DFT results

| crystal | space group | case | functional | remark | E_surf [J/m^2] |
|---|---|---|---|---|---|
| Ag2Hg2CdTe4 | I-42m | (101) surface | r2SCAN+rVV10 | - | 0.29 |
| LiAlF4 (1 1 -1) surface | #14 | - | r2SCAN+rVV10 | - | 0.75 |
| TlTaO3 (1 1 1) surface | #227 | - | r²SCAN | - | 0.91 |
| LuBO3 | P63/m | (10-12) surface | r²SCAN | - | 1.41 |
| Ba2BiO4 (1 1 0) surface | #139 | - | r²SCAN | - | 0.45 |
| CoGaO3 (1 0 -1) surface | #12 | no spin | r²SCAN | - | 1.80 |
| TlScO3 (01-15) surface | #161 | - | r²SCAN | - | 1.30 |
| NaPb2LaSnSe5 | P1 | (100) surface | r²SCAN | - | 0.27 |
| Sc3Se4 | R-3m | (0001) surface | r²SCAN | - | 0.04 |
| Zr2CuSb3 (0 0 1) surface | #115 | - | r²SCAN | - | 0.68 |
| GaTeCl (0 0 1) surface | #61 | - | r2SCAN+rVV10 | - | 0.10 |
| Mg5ZnSn6Sb12 (1 0 5) surface | #82 | - | r²SCAN | may be polar | 0.54 |
| HfCu | P4/nmm | (001) surface | r2SCAN+D4 | - | 1.96 |
| pyrochlore La2Ti2O7 | Fd-3m | (111) surface | r²SCAN | may be polar | 1.14 |
| LaOSe (0 0 1) surface | #14 | - | r²SCAN | - | 0.52 |
| TiNb2Cu (0 0 1) surface | #129 | - | r²SCAN | - | 2.02 |